First-principles data

monoclinic HfPtS4 [P2/m] by rev-vdW-DF2 → formation enthalpy -1.02 eV atom⁻¹